r2SCAN+rVV10 run on a shorted capacitor of wurtzite AlN (0001) between Cu(111) electrodes, 8 cation planes thick, fcc Cu strained to fit the film, abrupt single-domain model, at the interface that the polarization points toward (remark: not checked against measurements) finished: 2D density of Al(film)···Cu(electrode) close contacts = 26.7 per nm², minimum d(Al–Cu) across the interface (film Al, electrode Cu) = 2.49 Å, average Al(film)–Cu(electrode) contact distance = 2.72 Å